* Hf2TaC3(100) surface in C2/m, 6.8 Å film: DFT (PBEsol) work function 3.72 eV
* TaWSi4(010) surface in Cmmm, 8.0 Å film: DFT (PBEsol) specific surface energy 2.42 J/m²
* KSn2Cl5 in Fmmm, neutral Cl vacancy (1-fold site), 32-atom cell: DFT (PBE) mean outward displacement of first-shell atoms from the defect site -0.514 Å, maximum host-atom displacement Δr_max 0.689 Å
* In2AlP2As(11-20) surface in P3m1, 10.4 Å film: r2SCAN+D3(BJ) calculated Eg 1.39 eV
* NiSi(010) surface in Pmmn, 11.5 Å film: r2SCAN meta-GGA work function 4.97 eV; vs experimental value: NiSi (Pnma): work function = 4.84 eV (approximate value)
* Sn6SiGeO16 in Immm: mBJ direction-averaged hole mass mh (harmonic mean) 2.022 m_0
* SiO2(100) surface in I41/amd, 5.3 Å film: HSE06@PBE ionization energy 8.20 eV; vs experimental value: SiO2 (amorphous): ionisation energy = 9.4 eV
* 2H-PbI2, sheet, 1 layer: PBE0@PBE electron affinity χ 3.27 eV
* Ga4AlP2As3 in I-4m2, (100) surface, 7.9 Å film: DFT (PBEsol) calculated Eg 0.99 eV
* BiSb3Te6 in Cm: PBE+D3(BJ) E_form -0.15 eV per atom
* Ge2NPO in Cc, (010) surface, 9.3 Å film: MACE-MPA-0 (machine-learned potential) specific surface energy 0.69 J/m²
* TiTaSi2 in Immm, (100) surface, 8.9 Å film: DFT (PBEsol) (remark: doubtful: it includes the strain energy of another functional's geometry) specific surface energy 2.32 J/m²